Calculated properties

Formula  Symmetry  Theory  Offset of the lowest direct gap above the band gap computed with DD-r²SCANH [eV]
NbO₂I  No. 40  DD-r2SCANH with spin-orbit coupling  0.23
TlI₂  No. 14  DD-r2SCANH with spin-orbit coupling  0.27
calcite-type aluminum orthoborate  No. 167  DD-r2SCANH  0.11
Cu2ZnO2  I4/mmm  DD-r2SCANH with spin-orbit coupling  0.00